Computed values

GaAs [F4̄3m, no. 216], substitutional Be on the Ga site at the Ga core of the undissociated 60° dislocation, Burgers vector 1/2⟨110⟩, line along ⟨110⟩, glide plane (111), core structure: glide set, with a 5/7 ring and a single period, one defect per 16.0 Å of line; r²SCAN (remark: this method missed its lab check in Si; includes the potential of a charged line, which depends on the cell); dislocation binding energy for a Fermi level 0.16 eV above the valence band maximum, positive if attractive: 0.27 eV; dislocation binding energy for a Fermi level 0.72 eV above the valence band maximum, positive if attractive: 0.27 eV